Simulation summary

| Compound | Symmetry | System | Functional | Local magnetic moment on Bi in the most stable configuration [μB] | Relaxation volume in the lowest-energy state [Å³] | Shortest Bi-V distance in the lowest-energy state [angstrom] | Shortest Bi-Al distance in the lowest-energy state [angstrom] |
|---|---|---|---|---|---|---|---|
| AlCV2 | P63/mmc | vacancy-assisted bismuth migration, substituting for Al, as a complex with a vacant Al site | r2SCAN | 0 | 6.8 | 2.69 | 2.91 |